trigonal InAl<sub>2</sub>P<sub>2</sub>As (11-20) [No. 156] (film 6.0 angstroms in thickness) was studied in DFT (PBEsol), where its ionization energy equals 5.46 eV.

Within AM05, a Cr-for-Mo substitution in a sheet of WMoO<sub>4</sub> (tungsten molybdenum oxide) (substitution level 1/6) (remark: doubtful) is found to have an ionization energy of 6.49 eV.